According to r2SCAN with half a core hole, an O atom (neighbours Zn at 1.93 Å (which has 4 O), Zn at 1.98 Å (4 O), Zn at 2.00 Å (4 O), In at 2.11 Å (5 O); 2.29 Å from the defect) at an O vacancy (charge +2; the missing O was bonded to 1 Ga and 3 Zn; nearest metals Ga at 1.8 Å, Zn at 2.0 Å, Zn at 2.2 Å, Zn at 2.7 Å and In at 3.6 Å) in amorphous In-Ga-Zn oxide (In:Ga:Zn = 2:1:2) (1 eV broadening, energy scale calibrated to ZnO's measured peak) (remark: such values missed their lab check; a learned potential made the glass) has a X-ray absorption onset E_onset at the O K edge (0.25 Mb criterion) of 531.89 eV, a center of gravity of the O K-edge absorption from 528 to 548 eV of 538.69 eV, a position of the 1st of 2 absorption peaks at the O K edge of 533.6 eV and a photon energy of O K-edge absorption peak 2 of 2 of 537.5 eV.

According to transition-state theory on HSE06-D3(BJ)//r2SCAN+rVV10, the reaction C4H12NSi* + H2 → C4H13NSi + H* at a full inhibitor layer of bis(dimethylamino)dimethylsilane (bound by SiMe2(NMe2)2 + H* → SiC4H12N* + C2H7N; 1.8 per nm²) on non-crystalline Al2O3 with 7.2 surface OH groups per square nanometer (1.11 nm² cell, gas at 10 Pa) (remark: r2SCAN+rVV10 missed its lab check on layers' densities and losses; one patch of a glass that a learned potential made; the slab has a lower form; with estimated vibrations) has a log10 of the site-normalised net rate (s⁻¹) at 150 °C, parallel reactions not considered of -25.3, a log10 of the site-normalised net rate (s⁻¹) at 250 °C, parallel reactions not considered of -19.7, a log10 of the site-normalised net rate (s⁻¹) at 350 °C, parallel reactions not considered of -15.9 and a log10 of the site-normalised net rate (s⁻¹) at 450 °C, parallel reactions not considered of -13.1.

At the harmonic transition-state theory on optB88-vdW//rev-vdW-DF2 level, the decomposition of surface-bound HCOO to surface-bound CO2 and hydrogen adatom on Co(0001) (remark: the same calculation in rev-vdW-DF2 missed its lab check on barriers) shows a 200 °C forward rate constant, log10(k/s⁻¹) of 3.9, a 300 °C forward rate constant, log10(k/s⁻¹) of 5.5, a 400 °C forward rate constant, log10(k/s⁻¹) of 6.6 and a base-10 logarithm of the per-site reverse rate constant in s⁻¹ at 300 °C and unit coverages of 5.2.

At the DFT (r2SCAN) level, an interstitial Ca atom in normal-density a-SiO2 generated by bond switching (charge +1, Fermi level at mid-gap, mean over cells' lowest sites) (remark: not checked against measurements; the glass is a bond-switching model) shows a formation energy with μ_Ca = E(bulk Ca) of -0.88 eV and a solution energy relative to an isolated Ca atom of -2.99 eV.

According to HSE06 on r2SCAN geometries, an H atom (neighbours Ga at 1.69 Å (which has 3 O), In at 1.98 Å (4 O); nearest O at 2.69 and 2.77 Å) at an O vacancy holding one H (charge +1; as H on metal; the missing O was bonded to 2 In, 1 Ga and 1 Zn; nearest metals Ga at 1.7 Å, In at 2.1 Å, In at 2.6 Å, Zn at 2.6 Å and Ga at 3.7 Å) in non-crystalline In–Ga–Zn oxide with [In]:[Ga]:[Zn] = 1:3:2 (remark: such values missed their lab check, which had only other elements; a learned potential made the glass) has a ²H quadrupole coupling constant C_Q of 0.063 MHz and an electric-field-gradient (EFG) asymmetry η of 0.35.

At the LAK on r2SCAN geometries level, a Zn atom (neighbours O at 1.89, 2.06, 2.17 and 2.19 Å; nearest metal Zn at 2.96 Å; 4.45 Å from the defect) at an O vacancy (charge +1; the missing O was bonded to 3 In and 1 Ga; nearest metals In at 1.5 Å, In at 2.1 Å, In at 2.4 Å, Ga at 2.8 Å and In at 3.6 Å) in InGaZnO4 (amorphous, quench rate = 270 K/ps) (remark: not checked against measurements; a learned potential made the glass; the isotropic part lacks core polarization; this form is never the stable one in HSE06) shows an isotropic ⁶⁷Zn hyperfine coupling constant of 17.2 MHz, a smallest-magnitude ⁶⁷Zn A-tensor principal component of 16.4 MHz, an intermediate-magnitude principal value of the ⁶⁷Zn hyperfine tensor of 16.9 MHz and a principal ⁶⁷Zn hyperfine coupling constant of largest magnitude of 18.2 MHz.

According to DFT (r2SCAN), Hf0.5Zr0.5O2:Co (Pca2₁, 3.12% cation-site substitution, 1.56% of O sites vacant for charge balance) (stress-free, one quasi-random Zr16Hf15CoO63 cell, uniform polarization reversal with the polar and spacer layers swapping roles) (remark: the same calculation in r2SCAN+rVV10 missed its lab check; real films switch at far lower fields) has a forward-switching intrinsic E_c, from the steepest gradient of the energy–polarization path of 11.8 MV/cm and an E_c,int from the path's maximum slope, backward direction of 10.3 MV/cm.

According to r2SCAN molecular dynamics, the O primary knock-on atom (PKA) in SiO2 (α-quartz structure, bonded to 2 Si, 180-atom cell at 0 K, kicked about 3° off [11-20], 22° from pointing at a bonded neighbour, on a line that passes 0.3 Å from the O atom 4.9 Å ahead) (remark: this method missed its lab check in oxides; from the kinematics of one head-on collision with a free atom) has a minimum xenon ion kinetic energy to reach the recoil threshold for any stable defect of 96.6 eV and a threshold electron energy for any lasting knock-on damage of 224 keV.

According to r2SCAN + Landauer transport, the asymmetric 60° grain boundary (-3 3 -4)/(0 3 -1) in θ-CuAl2 (remark: this method missed its lab check on pure metals' clean boundaries) has a specific resistance (resistance × area) of 0.541 fΩ m², a 1 − T̄ for electrons incident from the (-3 3 -4) grain (T̄ = mean transmission probability) of 35.5 %, a 1 − T̄ for electrons incident from the (0 3 -1) grain (T̄ = mean transmission probability) of 32.8 % and a Landauer conductance per unit area of 0.6321 ×10¹⁵ S/m².

At the RPBE on r2SCAN geometries level, a single interstitial V atom in a-Ti42C17N41 (relaxed from the largest voids, mean over sites) (remark: not checked against measurements; a learned potential made the glass) shows a formation energy with μ_V = E(bulk V) of -0.39 eV.

According to optB88-vdW//PBE0-D3(BJ), the gas-phase reaction (CH3)2NNH2 → CH3NNH2 + CH3 (remark: not checked against measurements) has a ΔH_298K of reaction of 248.6 kJ/mol.

At the DFT (r2SCAN) level, P_Si–O_C in 4H-SiC [P6_3mc] (4H polytype, charge +1, Cs symmetry, atom: the defect's P, with 3 C as neighbours) shows a single-atom spring constant k_max along the stiffest direction with all other atoms clamped of 23.8 eV/Å², a second-largest eigenvalue of the single-atom Hessian (all other atoms frozen) of 21.5 eV/Å² and an on-site force constant along the softest direction (all other atoms fixed) of 17.4 eV/Å².

At the ωB97M-V/SMD//B3LYP-D4 level, the second intermediate in the aqueous cleavage of the Ta-O bond of TaO(OH)2-OTaO(OH)2 (a cluster model of Ta2O5) by acetic acid (3 further explicit waters, etchant at 1 mol/L, a path on which the metal first binds the new group; at this point: with the bond whole and a new group other than water on the metal) shows a Wiberg bond index of the Ta–O bond to the leaving group of 0.41, a central Ta atomic charge (IAO) of 1.99 e and an IAO atomic charge on the departing O atom of -0.81 e.

At the ωB97M-V//ωB97X-D3(BJ) level, gaseous Ti(NMe2)2 (name: bis(dimethylamido)titanium) (remark: spin-contaminated) shows a negative-ion energy change on relaxing from the neutral's geometry of -0.08 eV.

At the PBEsol on r2SCAN geometries level, the (0001) extrinsic stacking fault in hexagonal Zr [P6_3/mmc] (remark: not checked against measurements) shows a fault energy per unit area of 261 mJ/m².

At the RPBE ΔSCF on r2SCAN+rVV10 geometries level, a Cr atom (bonded to 6 C, and to 2 Al of the surface) of intact adsorbed Cr(CO)6 on bare RuAl(110) surface (coverage 1.00 per nm²) (remark: not checked against measurements; at best metastable, as a reacted form is lower; less sure for a transition metal in a compound) shows a ΔBE(Cr 2p3/2) vs. Cr bonded to 6 C in gas-phase Cr(CO)6, after adding the work function Φ of the adsorbate-free surface of -2.97 eV.

According to HSE06-D3(BJ)//r2SCAN+rVV10, the reaction O-H* + Ru(tmm)(CO)3 → O-Ru(CO)3(tmm·H)* (Ru(tmm)(CO)3 = tricarbonyl(trimethylenemethane)ruthenium) at a full inhibitor layer of acetic acid (bound by AcOH + OH* → C2H3O2* + H2O; 3.4 per nm²) on amorphous WO3 with 4.1 OH per nm² (a model of tungsten's native oxide) (1.46 nm² cell) (remark: not checked against measurements; an unconfirmed saddle; one patch of a glass that a learned potential made) has an apparent activation energy relative to the separated reactants of 0.85 eV, an energy barrier with respect to the adsorbed state of 1.72 eV and a transition-state destabilization by the inhibitor (positive if raised), inhibited minus uninhibited surface at their respective best sites of 0.67 eV.

At the DFT (r2SCAN) level, an O atom (bonded to 4 In; 3.26 Å from the defect) at interstitial H (charge +1; as a hydroxyl; nearest metals In at 2.6 Å, In at 2.6 Å, Ga at 2.8 Å, In at 2.8 Å and In at 3.2 Å) in amorphous In-Ga oxide (In:Ga = 3:1) (remark: such values missed their lab check; a learned potential made the glass; includes a lasting rearrangement of the glass) shows a nuclear quadrupole coupling constant C_Q of ¹⁷O of 2.01 MHz and an electric-field-gradient (EFG) asymmetry η of 0.37.

According to r2SCAN+rVV10, the TaC(100)-supported Ru_3 cluster (bare support) (lowest heaped or upright form) has a r_min(Ru-Ru) within the cluster of 2.35 angstrom, a shortest distance to a surface C atom of 1.93 angstrom, a q_B(cluster) of -0.68 e, a net spin magnetisation of the cluster by Hirshfeld partitioning of 2.7 μ_B and a cluster–support adhesion energy, E_adh (gas-phase cluster fixed in the adsorbed geometry as reference, positive for binding) of 7.62 eV.

According to hybrid DFT (HSE06), indium-vacancy-assisted migration of indium-site zirconium in bixbyite In2O3 (path: the lowest for long-range travel, charge -2) (remark: a rival form or path lies close; not checked against measurements) has a migration volume (positive if pressure raises the barrier) of -1.8 Å^3, a dE_m/dε for in-plane biaxial strain, (001) plane (ε > 0 in tension, min. over orientations) of -132 meV/%, a dE_m/dε for in-plane biaxial strain, (001) plane (ε > 0 in tension, max. over orientations) of 131 meV/%, a smallest signed change in migration barrier per unit tensile strain over all orientations, uniaxial stress along [110] of -73 meV/% and a maximum strain derivative of the migration barrier over orientations, uniaxial stress along [110] (tensile strain positive) of 108 meV/%.

According to harmonic transition-state theory on r2SCAN+rVV10//rev-vdW-DF2, the reaction Al(CH3)3* + MoO2I2* → Al(CH3)3I* + MoO2I* on Mo(110) (remark: the same calculation in rev-vdW-DF2 missed its lab check on barriers; close to its periodic image, so may depend on the cell's size; only an estimate, as no saddle converged) has a log10 of the forward rate coefficient in s⁻¹ per surface site at 200 °C, for unit coverages of the reactants of -1.1, a log10 of the forward rate coefficient in s⁻¹ per surface site at 300 °C, for unit coverages of the reactants of 1.5 and a log10 of the forward rate coefficient in s⁻¹ per surface site at 400 °C, for unit coverages of the reactants of 3.3.

At the rev-vdW-DF2 level, C2H2 adsorbed on Al/Rh-terminated RhAl(110) (remark: this method missed its lab check on binding energies) shows a harmonic Gibbs free energy of adsorption at 10 Pa and 200 °C of -1.12 eV, a harmonic Gibbs free energy of adsorption at 10 Pa and 300 °C of -0.86 eV and a harmonic Gibbs free energy of adsorption at 10 Pa and 400 °C of -0.60 eV.

According to DFT (PBEsol), a Mn_Rh center in fcc Rh (remark: this method missed its lab check) has a diagonal component of the isotropic elastic dipole tensor, P_11 = P_22 = P_33 (positive for lattice expansion) of -2.6 eV.

According to hybrid DFT (HSE06), a Pt_Ge center in diamond-cubic Ge (net spin 1 μB at charge +1 and 0 μB at charge 0) (remark: the spin is unsure; from an extrapolated curve; such barriers missed their lab check, and real ones can be far lower) has a classical electron-capture energy barrier from the crossing of the configuration-coordinate curves, initial charge +1 of 0.66 eV.

According to RPBE, a 3-atom Ru cluster on bare β-Mo2N(001) (unreacted with the surface) (remark: the same calculation in r2SCAN+rVV10 missed its lab check; rests on an intact structure that is metastable against reacting with the surface; the heaped form may be barely stable, or a saddle) has an energy of the heaped or upright form less the flat-lying form of 1.30 eV.

At the PBEsol on r2SCAN+rVV10 geometries level, a (001)-oriented ferroelectric PbTiO3 film (P4mm) sandwiched between short-circuited nickel-terminated NiAl(001) electrodes (17 cation planes thick, ending in PbO, CsCl-type NiAl strained to fit the film, abrupt single-domain model) (remark: the same calculation in HSE06 missed its lab check; a band edge may be pinned at the Fermi level) shows a φ_Bn at the interface where P points from the electrode into the film of 0.93 eV, an E_C − E_F at the interface that the polarisation points towards of 0.30 eV, a hole barrier height for polarization directed away from the interface of 0.74 eV and a hole barrier height for polarization directed toward the interface of 1.38 eV.

At the ωB97M-V//r2SCAN+rVV10 level, the ligand transfer F* + In(CH3)3 → CH3* + InF(CH3)2, which hands CH3 to a top La atom (originally bonded to 9 F) on (0001) LaF3 surface (1.33 nm² cell) (remark: r2SCAN+rVV10 missed its lab check on barriers; no saddle was found) shows a reaction barrier with respect to the adsorbed reactant of 2.79 eV.

At the binary-encounter-Bethe (BEB) theory on Hartree-Fock orbitals with an ωB97M-V threshold level, gaseous IrOI2 (name: diiodooxoiridium) (remark: not checked against measurements; Hartree-Fock's electronic state may differ from DFT's) shows a total electron-impact ionization cross section at the peak of 15.2 Å² and an electron energy E_max at peak ionization cross section of 66 eV.

According to DFT (r2SCAN), calcium hopping between interstitial positions in wurtzite GaN [P6_3mc] (path: the lowest for long-range travel within one plane, charge +2) (remark: not checked against measurements) has a lowest principal value of the migration dipole tensor, P_saddle − ⟨P_ground⟩ with the ground state averaged over its orientations (positive when it dilates the lattice) of -6.8 eV, a second-largest eigenvalue of the migration dipole tensor P_sad − ⟨P_gs⟩, ground state averaged over its orientations, positive sign for dilation of -6.6 eV and a largest principal value of the saddle-point elastic dipole tensor relative to the orientationally averaged ground-state dipole tensor (positive for lattice expansion) of 19.6 eV.

At the binary-encounter-Bethe (BEB) theory on Hartree-Fock orbitals with an ωB97M-V threshold level, gaseous TiCl(NH2)3 (name: triamidochlorotitanium) (remark: not checked against measurements; Hartree-Fock's electronic state may differ from DFT's) shows a 70 eV total electron ionisation (EI) cross-section of 14.1 Å², a 100 eV total electron ionisation (EI) cross-section of 13.8 Å², a 200 eV total electron ionisation (EI) cross-section of 11.1 Å², a 500 eV total electron ionisation (EI) cross-section of 6.62 Å² and a 1000 eV total electron ionisation (EI) cross-section of 4.03 Å².

At the a collision-limit estimate on CCSD(T)//PBE0-D3(BJ) level, the gas-phase reaction AlCl3(thf) → AlCl3 + THF (thf: tetrahydrofuran) (remark: not checked against measurements) shows a log10 k_∞ (s⁻¹), upper bound, 200 °C of 1.3, a log10 k_∞ (s⁻¹), upper bound, 300 °C of 4.2 and a log10 k_∞ (s⁻¹), upper bound, 400 °C of 6.3.

According to r2SCAN-D4//ωB97X-D3(BJ), electron-impact cracking of YCl3(CO) gas to YCl2(CO)⁺ + Cl + 2e⁻ (remark: not checked against measurements) has a thermochemical threshold at 0 K of 11.56 eV.